Calculated properties

Q: What does r²SCAN give for BaCuAu (space group P-6m2) (remark: metallic, and in good metals electrons carry most of the heat)?
A: The electronic thermal conductivity by Wiedemann Franz at 300 K is 48 W/(m K), the bulk over shear modulus is 2.41, the longitudinal sound speed is 3.06 km/s, the transverse sound speed is 1.58 km/s, the mean sound speed is 1.77 km/s, the Debye temperature is 177 K and the minimum lattice thermal conductivity is 0.39 W/(m K).

Q: What does r²SCAN give for MoSnO$_{4}$ (space group I4$_{1}$md)?
A: The elastic constant (C11) is 451 GPa, the elastic constant (C12) is 33.1 GPa, the elastic constant (C13) is 170 GPa, the elastic constant (C33) is 446 GPa, the elastic constant (C44) is 102 GPa and the elastic constant (C66) is 37.3 GPa.

Task: estimate the r²SCAN result for Sn$_{3}$Nb$_{12}$Sb (space group Pmmm).
Answer: mean Bader charge (Nb) 0.34 e, mean Bader charge (Sn) -0.98 e and mean Bader charge (Sb) -1.15 e

Task: estimate the r2SCAN+rVV10 result for SnZrSeS$_{3}$ (space group Pmn2$_{1}$).
Answer: electron mass within layers 0.36 m_e, electron density of states mass 1.8 m_e, effective density of conduction states at 300 K 6.3e+19 per cm³, distance to the next conduction band 0.00 eV, hole mass 1.0 m_e and hole mass within layers 3.2 m_e